{"formula": "Ba2LaWO6", "sg": "P2_1/c", "xc": "r2SCAN+U", "absolute difference between majority- and minority-spin VBM energies [eV]": 2.40, "opposite-spin CBM relative to the overall CBM [eV]": 0.33}
{"formula": "Na2Sb2(C2O4)F6", "sg": "C2/c", "xc": "r2SCAN meta-GGA", "Sb quadrupolar coupling constant CQ (absolute value) [MHz]": 406, "maximum antimony nuclear quadrupole resonance (NQR) frequency [MHz]": 121, "electric field gradient Vzz at C [×10²¹ V/m²]": 3.70, "EFG asymmetry parameter η at the C site": 0.30}
{"formula": "Na3MnAs2", "sg": "Ibam", "xc": "HSE06 hybrid DFT", "theoretical bandgap Eg for a single spin orientation [eV]": 2.01}
{"formula": "Hf4VN4", "sg": "I4/m", "xc": "r2SCAN meta-GGA", "plasma frequency [eV]": 3.13, "rms Fermi velocity ⟨v_F²⟩^(1/2) [×10⁵ m/s]": 3.95, "figure of merit ρ0λ [×10⁻¹⁶ Ω m²]": 22.7, "ħω_p,min [eV]": 2.71, "ħω_p (max) [eV]": 3.33, "ρλ product along the best axis [×10⁻¹⁶ Ω m²]": 21.1}
{"formula": "Ba2SrReO6", "sg": "R-3", "xc": "r2SCAN meta-GGA", "effective valence band density of states (300 K) [cm^-3]": 5.5e+20, "VB1–VB2 splitting in the spin channel of the VBM [eV]": 2.58, "energy separation between the spin-up and spin-down valence-band maxima [eV]": 2.58}
{"formula": "FePd5Au6", "sg": "Immm", "xc": "r2SCAN meta-GGA", "net magnetization [μ_B/atom]": 0.35}
{"formula": "Ag3PSe4", "sg": "Pmn2_1", "xc": "r2SCAN meta-GGA", "electron density-of-states effective mass [m0]": 0.19, "Nc at 300 K [cm^-3]": 2.1e+18, "energy of the next conduction band above the lowest one [eV]": 0.70, "hole effective mass mp* [m0]": 1.1, "hole density-of-states effective mass [m0]": 2.6, "effective valence band density of states (300 K) [cm^-3]": 1.1e+20}
{"formula": "MgRuP", "sg": "P-62m", "xc": "r2SCAN meta-GGA", "plasma frequency [eV]": 3.05, "rms Fermi velocity ⟨v_F²⟩^(1/2) [×10⁵ m/s]": 4.57, "figure of merit ρ0λ [×10⁻¹⁶ Ω m²]": 25.8, "ħω_p,min [eV]": 1.81, "ħω_p (max) [eV]": 4.61, "ρλ product along the best axis [×10⁻¹⁶ Ω m²]": 11.4}
{"formula": "HgGeSe", "sg": "C2/m", "xc": "r2SCAN+rVV10", "n(Hg 5d) per atom summed over filled states": 10, "DOS-weighted average of E − EF over occupied Hg 5d states [eV]": -7.01, "n(Ge 4s) per atom summed over filled states": 1.8, "DOS-weighted average of E − EF over occupied Ge 4s states [eV]": -7.68, "n(Ge 4p) per atom summed over filled states": 2.2, "n(Se 4p) per atom summed over filled states": 4.3}
{"formula": "Y3Re2O10", "sg": "C2/m", "xc": "r2SCAN meta-GGA", "mh* along [101] [m0]": 5.1, "hole effective mass along [010] [m0]": 6.5, "mh* at 6° from [10−1] [m0]": 16}
{"formula": "Sr2(CN2)F2", "sg": "P-3m1", "xc": "r2SCAN meta-GGA", "energy offset between the first and second valence bands [eV]": 0.00}
{"formula": "AgGeNbO5", "sg": "C2/c", "xc": "r2SCAN meta-GGA", "slope of Eg versus pressure [meV/GPa]": -81.4, "theoretical change in band gap per unit volumetric strain [eV]": 6.82, "theoretical slope of the minimum direct gap vs. ln(V/V0) [eV]": 6.44, "bulk modulus B [GPa]": 83.8}
{"formula": "RaSr4Se5", "sg": "C2/m", "xc": "r2SCAN+rVV10", "electron density-of-states effective mass [m0]": 0.85, "Nc at 300 K [cm^-3]": 2e+19, "energy of the next conduction band above the lowest one [eV]": 1.03, "hole effective mass mp* [m0]": 0.88, "hole density-of-states effective mass [m0]": 1.7, "effective valence band density of states (300 K) [cm^-3]": 5.4e+19}
{"formula": "K3BiPu2S6", "sg": "C2/m", "xc": "r2SCAN+rVV10", "size of the spin moment per plutonium atom with spin-orbit interaction included [μB]": 4.56}
{"formula": "La2Pd4InGa3", "sg": "P-4m2", "xc": "r2SCAN meta-GGA", "n(Ga 4p) per atom summed over filled states": 2.1, "DOS-weighted average of E − EF over occupied Ga 4p states [eV]": -2.62}
{"formula": "Ni2RhAu", "sg": "P4/mmm", "xc": "r2SCAN meta-GGA", "net magnetization [μ_B/atom]": 0.64}
{"formula": "Y2Pd3AuGe4", "sg": "P-4m2", "xc": "r2SCAN meta-GGA", "electric field gradient Vzz at Y [×10²¹ V/m²]": 2.59, "EFG asymmetry parameter η at the Y site": 0.21}
{"formula": "CaCu2AgAl2", "sg": "Cmmm", "xc": "r2SCAN meta-GGA", "mean Ca Bader volume [Å^3]": 14.1, "mean Cu Bader volume [Å^3]": 20.6, "mean Ag Bader volume [Å^3]": 24.7, "mean Al Bader volume [Å^3]": 11.6}
{"formula": "La2NiAuC", "sg": "P4/mmm", "xc": "r2SCAN meta-GGA", "cell volume per atom [Å³/atom]": 21.2}
{"formula": "AuInCl4", "sg": "I-4", "xc": "r2SCAN+rVV10", "cell volume per atom [Å³/atom]": 27.2}
{"formula": "Li2VWO6", "sg": "P1", "xc": "r2SCAN+U", "mean Li Bader volume [Å^3]": 3.0, "mean V Bader volume [Å^3]": 7.0, "mean W Bader volume [Å^3]": 8.7, "mean O Bader volume [Å^3]": 12.9}
{"formula": "Tl3MnIn3Br8", "sg": "R-3m", "xc": "r2SCAN+U+rVV10", "maximum integrated spin magnetization within an atomic sphere [μB]": 4.59}
{"formula": "Na3CrNp2S6", "sg": "C2/m", "xc": "r2SCAN meta-GGA", "Cr magnetic moment [μB]": 3.06, "Np magnetic moment [μB]": 3.58}
{"formula": "Ba3Sr5Ti8O24", "sg": "P4/mmm", "xc": "r2SCAN meta-GGA", "energy offset between the first and second valence bands [eV]": 0.00}
{"formula": "TaGeSi", "sg": "P3_212", "xc": "r2SCAN meta-GGA", "C_abs/V of a small sphere in water (400–700 nm) [μm²/μm³]": 6.8, "C_abs/V of a small sphere in water (700–1350 nm) [μm²/μm³]": 3.7}
{"formula": "Tl2Ni3PdSe6", "sg": "P-3m1", "xc": "r2SCAN meta-GGA", "cell volume per atom [Å³/atom]": 22.2}
{"formula": "Sc5Zr5Bi6", "sg": "Amm2", "xc": "r2SCAN meta-GGA", "resistivity × MFP, worst axis [×10⁻¹⁶ Ω m²]": 39.9}
{"formula": "ordered Ge0.75Si0.25O2", "sg": "P3_221", "xc": "r2SCAN meta-GGA", "shear modulus μ [GPa]": 31.0, "E [GPa]": 74.8, "Poisson ratio": 0.21, "theoretical density [g/cm^3]": 3.88, "bulk modulus B [GPa]": 41.4, "AU": 0.52}
{"formula": "Y2CuSi", "sg": "P2_1/m", "xc": "r2SCAN meta-GGA", "cell volume per atom [Å³/atom]": 22.0}
{"formula": "PdGa5", "sg": "I4/mcm", "xc": "r2SCAN meta-GGA", "plasma frequency [eV]": 5.08, "rms Fermi velocity ⟨v_F²⟩^(1/2) [×10⁵ m/s]": 9.24, "figure of merit ρ0λ [×10⁻¹⁶ Ω m²]": 19.0, "ħω_p,min [eV]": 3.84, "ħω_p (max) [eV]": 6.92, "ρλ product along the best axis [×10⁻¹⁶ Ω m²]": 11.2}
{"formula": "Ta2RuTe4", "sg": "P-1", "case": "Ru-99 Mossbauer data", "xc": "r2SCAN+rVV10", "ruthenium isomer shift referenced to metallic ruthenium [mm/s]": -0.45, "nuclear quadrupole coupling constant of ruthenium [mm/s]": -0.13, "electric field gradient Vzz at Ru [×10²¹ V/m²]": -1.62, "EFG asymmetry parameter η at the Ru site": 0.96}
{"formula": "SrGeSe3", "sg": "P2_1/c", "xc": "r2SCAN+rVV10", "energy offset between the first and second valence bands [eV]": 0.14}